Calculated properties

## LuRu₂P₂ (I4/mmm)
r2SCAN results
magnetic moment per atom: 0.00 μ_B/atom

## PtGeS (Pca2₁)
r2SCAN results
magnetic moment per atom: 0.00 μ_B/atom

## BePo (P6₃mc)
HSE06 results
magnetic moment per atom: 0.00 μ_B/atom

## Ca₃La₂Zn₅Se₄ (R3̄m)
r2SCAN results
magnetic moment per atom: 0.00 μ_B/atom